Computed values

monoclinic NiPdGeSi [P2₁, #4], (001) face, 5.6 Å thick film by r2SCAN+rVV10 => calculated band gap 0.0 eV
cotunnite-type calcium dihydride, (010) face, 7.1 Å thick film by HSE06 hybrid DFT (remark: doubtful: the step to a band edge, which was taken from another method's bands, may not hold here) => calculated band gap 3.9 eV
InScSb₄Se₈Br₂, two-dimensional (2D) nanosheet by HSE06 hybrid DFT => calculated band gap 1.8 eV
half-Heusler FeTiSb, (110) face, 4.2 Å thick film by DFT (PBEsol) => calculated band gap 0.0 eV
cubic dipotassium hexachloropalladate [Fm3̄m, #225], (111) face, 23.0 Å thick film by HSE06@PBE => calculated band gap 2.4 eV
NbMoS4 [P-6m2] by HSEsol => calculated band gap 0.0 eV
monoclinic OsSbSe [P2₁/c, #14], (010) face, 9.5 Å thick film by DFT (PBE) => calculated band gap 0.0 eV
hafnium(IV) sulfide, two-dimensional (2D) nanosheet by DFT (PBE) => calculated band gap 1.3 eV